Calculated properties

- YRu2Ga2C (P4/mmm): rSCAN (remark: doubtful: it includes the strain energy of another functional's geometry) formation energy from the elements -0.48 eV per atom
- Ge1 S2 (P3₁21): mBJ calculated Eg 2.79 eV; vs experiment: Ge1 S2 (phase not stated): band gap 3.4 eV
- chalcostibite CuSbS₂, (001) biaxial strain, ε∥ = -2.4%, ε⊥ = 0: r2SCAN+D3(BJ)-ATM E_strain 11.07 meV atom⁻¹, mean in-plane stress σ∥ (positive = tensile) -3.804 GPa
- O4 Te1 Zn1 (P2/c), biaxial ε∥ = +2.4%, (010) plane: r2SCAN+D3(BJ)-ATM+SOC calculated Eg 1.38 eV
- Cd3 Hg1 S2 Te2 (P3m1): HSE formation energy from the elements -0.52 eV per atom
- CaF2-type PtAl₂, sheared by +2.25% between the [001] and [110] axes: GGA-PBEsol frequency of the lowest Γ-point optical mode (negative values denote imaginary frequencies) 234.2 cm⁻¹
- LiSrBi (P63/mmc): mBJ effective mass of electrons 0.39 mₑ
- Al1 Co2 Cu1 Pt2 (P4mm): GGA-PBEsol mean atomic volume 12.6 Å³ per atom